DFT results

At the GGA-PBEsol level, a neutral phosphorus-site vacancy (V_{P}) in ordered GaP0.25As0.75 (space group No. 115) (simulation box of 32 atoms) (remark: doubtful) shows a total spin moment per cell of 0.332 Bohr magnetons and a maximum site-projected spin moment of 0.033 Bohr magnetons.

According to r²SCAN, a (110) film of YSi2 (about 8 Å thick, with Lu for the outermost Y) has a mean density of states in a window of roughly ±0.2 eV centred on E_F of 0.417 states/eV per atom.